CsCl-type LaZn (1 1 1) surface (Pm-3m), top layer half a layer of Zn, then La; DFT-r2SCAN; surface relaxation Δz of the outer Zn atoms (relative to the slab center, outward positive) -0.46 Å
ordered Hf0.5Zr0.5O2 (Pc), Si-Al pair (SiHf–AlZr), chemically ordered alloy; DFT-HSE06; total spin moment for q = 0 1 Bohr magnetons; total spin moment for q = -1 0 Bohr magnetons